Computed values

Compound	Case	Method	Remark	Result
silyl-transfer reaction NbCl<sub>5</sub> + SiHCl<sub>3</sub> → Nb(SiCl<sub>3</sub>)Cl<sub>4</sub> + HCl in the gas phase	-	r2SCAN-D4//ωB97X-D3(BJ)	not checked against measurements	H(TS) − H(separated reactants) at 298 K on the singlet (S = 0) surface 121.7 kJ/mol
gas-phase reaction HCl + SiF(OSiH3)3 → HF + SiCl(OSiH3)3	second reactant: a molecular model of a fluoride; surface modeled: silica	PBE0-D3(BJ)//ωB97X-D3(BJ)	not checked against measurements	H(TS) − H(separated reactants) at 298 K on the singlet (S = 0) surface 150.1 kJ/mol
the gas-phase reaction B(OEt)3 + HF → BF(OEt)2 + EtOH	-	CCSD(T)//PBE0-D3(BJ)	not checked against measurements; the barrier from the reactants' complex may be much higher	one-step barrier height in enthalpy at 298 K with respect to the free reactants 74.6 kJ/mol
gas-phase reaction Be(NEtMe)2 → BeH(NEtMe) + MeN=CHMe	-	ωB97M(2)//PBE0-D3(BJ)	not checked against measurements; the saddle lies below the separated products	single-step enthalpy barrier at 298 K 158.9 kJ/mol
gas-phase conversion of RhCl3 to RhCl2I via protonolysis by HI with release of HCl	-	ωB97M-V//ωB97X-D3(BJ)	this method missed its lab check on activation energies; a ground state's spin is unsure	H(TS) − H(separated reactants) at 298 K on the singlet (S = 0) surface -39.4 kJ/mol
gas-phase reaction Mo(OMe)5 → MoH(OMe)4 + HCHO	-	ωB97M(2)//PBE0-D3(BJ)	not checked against measurements; the saddle lies below the separated products	single-step enthalpy barrier at 298 K 188.6 kJ/mol
gas-phase reaction AlCp3 + H2O → AlCp2(OH) + CpH	-	r2SCAN-D4//PBE0-D3(BJ)	not checked against measurements; the reactants first form a complex; the barrier from the reactants' complex may be much higher	one-step barrier height in enthalpy at 298 K with respect to the free reactants -46.6 kJ/mol
gas-phase reaction PEt3 + HF → PEt2F + C2H6	-	CCSD(T)//PBE0-D3(BJ)	not checked against measurements; the barrier from the reactants' complex may be much higher	one-step barrier height in enthalpy at 298 K with respect to the free reactants 257.8 kJ/mol
gas-phase reaction Zn(iPr-amd)(C2H5) → ZnH(iPr-amd) + C2H4	iPr-amd: N,N'-diisopropylacetamidinate	RPBE//PBE0-D3(BJ)	the same calculation in ωB97M-V missed its lab check on main-group barriers	single-step activation enthalpy at 298 K 184.9 kJ/mol
the gas-phase addition MoO2(acac)2 + H2O → MoO(acac)2(OH)2	acac: acetylacetonate	ωB97M-V//ωB97X-D3(BJ)	not checked against measurements	H(TS) − H(separated reactants) at 298 K on the singlet (S = 0) surface 110.8 kJ/mol
gas-phase reaction Al(CH3CH(CH3)O)(CH3)2 → Al(CH3)3 + CH3CHO	-	rev-vdW-DF2//PBE0-D3(BJ)	the same calculation in ωB97M-V missed its lab check on main-group barriers; the saddle lies below the separated products	single-step activation enthalpy at 298 K 143.5 kJ/mol
the gas-phase protolysis BCl3 + CH3OH → BCl2OCH3 + HCl	-	PBE0-D3(BJ)//ωB97X-D3(BJ)	the same calculation in ωB97M-V missed its lab check on activation energies	H(TS) − H(separated reactants) at 298 K on the singlet (S = 0) surface 14.2 kJ/mol
reaction NbCl<sub>5</sub>(g) + SiH<sub>3</sub>N(CH<sub>3</sub>)<sub>2</sub>(g) → Nb(N(CH<sub>3</sub>)<sub>2</sub>)Cl<sub>4</sub>(g) + SiH<sub>3</sub>Cl(g) (ligand exchange)	-	PW6B95-D3(BJ)//ωB97X-D3(BJ)	not checked against measurements	H(TS) − H(separated reactants) at 298 K on the singlet (S = 0) surface 7.8 kJ/mol
gas-phase reaction Hf(CH3O)3Cp + C6H5OH → Hf(OC6H5)(CH3O)2Cp + CH3OH	second reactant: a molecular model of a phenolic hydroxyl; surface modeled: an oxidised carbon mask, or a resist	PBE0-D3(BJ)//ωB97X-D3(BJ)	not checked against measurements; the saddle lies below the separated products	H(TS) − H(separated reactants) at 298 K on the singlet (S = 0) surface -22.6 kJ/mol
homogeneous gas reaction SiH(CH<sub>3</sub>)<sub>3</sub> + O → Si(CH<sub>3</sub>)<sub>3</sub> + OH (abstraction by O)	-	r2SCAN-D4//ωB97X-D3(BJ)	the same calculation in ωB97M-V missed its lab check on activation energies; a lower saddle may exist	TS enthalpy relative to isolated reactants (triplet surface, T = 298 K) -37.7 kJ/mol
the gas-phase reaction La(vinyl)3 → LaH(vinyl)2 + C2H2	-	r2SCAN-D4//PBE0-D3(BJ)	not checked against measurements; the saddle lies below the separated products	single-step enthalpy barrier at 298 K 158.1 kJ/mol
ligand redistribution TaF<sub>5</sub>(g) + SiCl<sub>4</sub>(g) → TaClF<sub>4</sub>(g) + SiCl<sub>3</sub>F(g)	-	ωB97M-V//ωB97X-D3(BJ)	not checked against measurements	H(TS) − H(separated reactants) at 298 K on the singlet (S = 0) surface 48.5 kJ/mol
gas-phase reaction InH2(OiPr) → InH + iPrOH	-	CCSD(T)//PBE0-D3(BJ)	not checked against measurements	single-step enthalpy barrier at 298 K 176.6 kJ/mol
gas-phase conversion of TiI4 to TiClI3 via protonolysis by HCl with release of HI	-	CCSD(T)//ωB97X-D3(BJ)	the same calculation in ωB97M-V missed its lab check on activation energies; its basis overbinds saddles with such heavy atoms, so the barrier is probably too low	H(TS) − H(separated reactants) at 298 K on the singlet (S = 0) surface 60.9 kJ/mol
the gas-phase reaction Rh(acac)(cod) → Rh(CH3)(cod) + CH3C(O)CHCO	acac: acetylacetonate, cod: 1,5-cyclooctadiene	RPBE//PBE0-D3(BJ)	the same calculation in ωB97M-V missed its lab check on main-group barriers; the saddle lies below the separated products; a bond opens before this saddle, over an unknown barrier	single-step activation enthalpy at 298 K 165.5 kJ/mol
the gas-phase reaction Ir(thd)(chd) + H2 → IrH(chd) + Hthd	chd: 1,3-cyclohexadiene, thd: 2,2,6,6-tetramethyl-3,5-heptanedionato	PBE0-D3(BJ)	not checked against measurements; the saddle lies below the separated products; oxidative addition wasn't searched	one-step barrier height in enthalpy at 298 K with respect to the free reactants 91.8 kJ/mol; activation entropy at 298 K and 1 bar for a single step, relative to separated reactants -100 J/(mol K)
the gas-phase reaction Bi(NEtMe)3 + NH3 → Bi(NH2)(NEtMe)2 + HNEtMe	-	PBE0-D3(BJ)	not checked against measurements; the barrier from the reactants' complex may be much higher	one-step barrier height in enthalpy at 298 K with respect to the free reactants 46.5 kJ/mol; activation entropy at 298 K and 1 bar for a single step, relative to separated reactants -156 J/(mol K)
gas-phase silylation Ru(acac)2(CO)2 + Si2H6 → Ru(SiH3)(acac)(CO)2 + SiH3OC(CH3)(CHC(CH3)(O))	acac: acetylacetonate	PBE0-D3(BJ)//ωB97X-D3(BJ)	not checked against measurements; part of the path wasn't followed, so the barrier may be higher; a far lower saddle may exist	H(TS) − H(separated reactants) at 298 K on the singlet (S = 0) surface 128.6 kJ/mol
gas-phase silylation Al(CH3CH(CH3)O)(CH3)2 + Si2H6 → Al(CH3CH(CH3)O)(SiH3)(CH3) + SiH3CH3	-	PBE0-D3(BJ)//ωB97X-D3(BJ)	not checked against measurements	H(TS) − H(separated reactants) at 298 K on the singlet (S = 0) surface 121.0 kJ/mol